crystal & space group & case & method & result \\
\hline
Cs2AgF4 & Cmce & - & HSE06 with independent particles & electronic permittivity by independent particles on HSE06's bands 2.74; absorption coefficient at 193 nm on HSE06's bands 8.88 per μm \\
CsCl2F & Pnma, orthorhombic & wavelength: 193 & HSE06 with independent particles & electronic permittivity by independent particles on HSE06's bands 2.97 \\
SrLaO2(O2) & Cm & - & HSE06 with independent particles & electronic permittivity by independent particles on HSE06's bands 3.37; absorption coefficient at 193 nm on HSE06's bands 8.98 per μm \\
CsKrF3 & Cmmm, orthorhombic & wavelength: 193 & HSE06 with independent particles & electronic permittivity by independent particles on HSE06's bands 2.61 \\
NaLiMnTe2 & P3m1 & - & HSE06 with independent particles & electronic permittivity by independent particles on HSE06's bands 5.43; absorption coefficient at 248 nm on HSE06's bands 70.11 per μm \\
Rb5PdO2Te & P4/mmm, tetragonal & - & HSE06 with independent particles & electronic permittivity by independent particles on HSE06's bands 3.58; absorption coefficient at 248 nm on HSE06's bands 38.37 per μm \\
MnSc2Se2S2 & Cm, monoclinic & - & HSE06 with independent particles & electronic permittivity by independent particles on HSE06's bands 6.92; absorption coefficient at 248 nm on HSE06's bands 66.96 per μm \\
Bi8SiF6 & I4mm & - & HSE06 with independent particles & electronic permittivity by independent particles on HSE06's bands 13.29; absorption coefficient at 193 nm on HSE06's bands 108.15 per μm \\